First-principles data

3C-SiC in F-43m by non-SCC DFTB (tight binding) => ΔE relative to P63mc -6.07 meV atom⁻¹